Computed values

Sn4GeS5 (R-3m) was studied in r2SCAN, where its lowest ω$_{opt}$(Γ) (< 0 if imaginary) equals -105.7 cm^-1.

Within MACE-MPA-0 (machine-learned potential), rhombohedral Pb$_{4}$MgSe$_{2}$Te$_{3}$ (R3m, no. 160) is found to have a lowest ω$_{opt}$(Γ) (< 0 if imaginary) of 27.80 cm^-1.